Calculated properties

4H-SiC (P63mc), phosphorus–titanium complex (P_Si–Ti_Si), 4H polytype, charge 0, spin 1/2, on the quasi-cubic site of Si and the quasi-cubic site of Si, about C1 symmetry, nucleus: Si with 4 C at 1.84 to 1.91 Å, 3.02 Å from the atom with the most spin by DD-PBE0 on HSE06 geometries => N↑ − N↓ in the atom's Voronoi cell 0.009 electrons
Ru2Al3 (I4/mmm), vacancy-assisted palladium migration, substitutional on the Ru site, paired with V_Ru by r2SCAN => Bader charge of Pd in the lowest-energy configuration -2.27 e, μ(Pd) in the lowest-energy state 0 μ_B, relaxation volume Ω_rel of the lowest-energy state 0.0 Å^3, shortest Pd-Al distance in the lowest-energy state 2.54 angstrom, shortest Pd-Ru distance in the lowest-energy state 2.95 angstrom
beta-ZrF4 (100), reaction Zr(CH3COO)* + 3 F* → Zr vacancy + ZrF3(CH3COO)(g) at a top Zr atom (originally bonded to 6 F), 1.54 nm² supercell by HSE06-D3(BJ)//r2SCAN+rVV10 (remark: not checked against measurements) => E_des of the etch product 3.90 eV
As on Si's site with added H near the interface of HfO2/SiO2 on Si0.75Ge0.25(001) strained to Si, 3.1 Å into the Si0.75Ge0.25 from interface 1, the upper (001) face of Si0.75Ge0.25 against SiO2 by r2SCAN (remark: one site in one model; the passivant doesn't stay bonded at the defect; not checked against measurements) => energy of reaction for passivation, with the atomic chemical potential fixed by H2 molecules and EF at the centre of the Si0.75Ge0.25 band gap (negative if energy is released) 0.73 eV